At the scalar-relativistic ωB97M-V level, an isolated pair of neutral Br and Te atoms (lowest electronic state found, head-on collision, by centre-of-mass energy) (remark: not checked against measurements) shows a minimum internuclear distance at a collision energy of 1 eV of 1.974 Å, a minimum internuclear distance at a collision energy of 3 eV of 1.890 Å, a minimum internuclear distance at a collision energy of 10 eV of 1.717 Å, a minimum internuclear distance at a collision energy of 30 eV of 1.492 Å, a minimum internuclear distance at a collision energy of 100 eV of 1.195 Å and a minimum internuclear distance at a collision energy of 300 eV of 0.930 Å.

At the scalar-relativistic PBE0 level, the isolated neutral C–Co diatomic system (lowest electronic state found, head-on collision, vs. center-of-mass energy) (remark: not checked against measurements) shows a minimum internuclear distance at a collision energy of 1000 eV of 0.338 Å and a minimum internuclear distance at a collision energy of 3000 eV of 0.2097 Å.

At the scalar-relativistic Hartree-Fock level, an isolated pair of neutral Br and Sb atoms (lowest electronic state found, head-on collision, by centre-of-mass energy) (remark: not checked against measurements) shows a minimum internuclear distance at a collision energy of 1000 eV of 0.678 Å and a minimum internuclear distance at a collision energy of 3000 eV of 0.4769 Å.

At the scalar-relativistic r2SCAN level, the isolated neutral N–P diatomic system (lowest electronic state found, head-on collision, vs. center-of-mass energy) (remark: not checked against measurements) shows a minimum internuclear distance at a collision energy of 1000 eV of 0.3116 Å and a minimum internuclear distance at a collision energy of 3000 eV of 0.1813 Å.

According to scalar-relativistic PBE0, the isolated neutral N–Pb diatomic system (lowest electronic state found, head-on collision, vs. center-of-mass energy) (remark: not checked against measurements; lacks spin-orbit coupling, which matters here) has a minimum internuclear distance at a collision energy of 1 eV of 1.574 Å, a minimum internuclear distance at a collision energy of 3 eV of 1.504 Å, a minimum internuclear distance at a collision energy of 10 eV of 1.361 Å, a minimum internuclear distance at a collision energy of 30 eV of 1.173 Å, a minimum internuclear distance at a collision energy of 100 eV of 0.926 Å and a minimum internuclear distance at a collision energy of 300 eV of 0.701 Å.

According to scalar-relativistic ωB97M-V, the isolated neutral Cu–Rb diatomic system (lowest electronic state found, head-on collision, vs. center-of-mass energy) (remark: not checked against measurements) has a minimum internuclear distance at a collision energy of 1 eV of 1.970 Å, a minimum internuclear distance at a collision energy of 3 eV of 1.796 Å, a minimum internuclear distance at a collision energy of 10 eV of 1.542 Å, a minimum internuclear distance at a collision energy of 30 eV of 1.295 Å, a minimum internuclear distance at a collision energy of 100 eV of 1.025 Å and a minimum internuclear distance at a collision energy of 300 eV of 0.806 Å.

At the scalar-relativistic MP2 level, the isolated neutral Ge–Cs diatomic system (lowest electronic state found, head-on collision, vs. center-of-mass energy) (remark: not checked against measurements) shows a minimum internuclear distance at a collision energy of 1 eV of 2.353 Å, a minimum internuclear distance at a collision energy of 3 eV of 2.111 Å, a minimum internuclear distance at a collision energy of 10 eV of 1.805 Å, a minimum internuclear distance at a collision energy of 30 eV of 1.507 Å, a minimum internuclear distance at a collision energy of 100 eV of 1.180 Å and a minimum internuclear distance at a collision energy of 300 eV of 0.913 Å.

According to scalar-relativistic CCSD(T), an isolated pair of neutral C and Bi atoms (lowest electronic state found, head-on collision, by centre-of-mass energy) (remark: not checked against measurements) has a minimum internuclear distance at a collision energy of 300 eV of 0.686 Å, a minimum internuclear distance at a collision energy of 1000 eV of 0.469 Å and a minimum internuclear distance at a collision energy of 3000 eV of 0.3094 Å.

According to scalar-relativistic Hartree-Fock, the isolated neutral P–I diatomic system (lowest electronic state found, head-on collision, vs. center-of-mass energy) (remark: not checked against measurements) has a minimum internuclear distance at a collision energy of 1000 eV of 0.575 Å and a minimum internuclear distance at a collision energy of 3000 eV of 0.385 Å.

At the scalar-relativistic MP2 level, the isolated neutral Be–Pt diatomic system (lowest electronic state found, head-on collision, vs. center-of-mass energy) (remark: not checked against measurements) shows a minimum internuclear distance at a collision energy of 300 eV of 0.587 Å, a minimum internuclear distance at a collision energy of 1000 eV of 0.3933 Å and a minimum internuclear distance at a collision energy of 3000 eV of 0.2521 Å.

According to scalar-relativistic LDA, an isolated pair of neutral O and Ti atoms (lowest electronic state found, head-on collision, by centre-of-mass energy) (remark: not checked against measurements) has a minimum internuclear distance at a collision energy of 1 eV of 1.153 Å, a minimum internuclear distance at a collision energy of 3 eV of 1.123 Å, a minimum internuclear distance at a collision energy of 10 eV of 1.043 Å, a minimum internuclear distance at a collision energy of 30 eV of 0.909 Å, a minimum internuclear distance at a collision energy of 100 eV of 0.726 Å and a minimum internuclear distance at a collision energy of 300 eV of 0.554 Å.

At the scalar-relativistic MP2 level, the isolated neutral Al–Ca diatomic system (lowest electronic state found, head-on collision, vs. center-of-mass energy) (remark: not checked against measurements) shows a minimum internuclear distance at a collision energy of 1 eV of 2.316 Å, a minimum internuclear distance at a collision energy of 3 eV of 2.020 Å, a minimum internuclear distance at a collision energy of 10 eV of 1.596 Å, a minimum internuclear distance at a collision energy of 30 eV of 1.256 Å, a minimum internuclear distance at a collision energy of 100 eV of 0.942 Å and a minimum internuclear distance at a collision energy of 300 eV of 0.647 Å.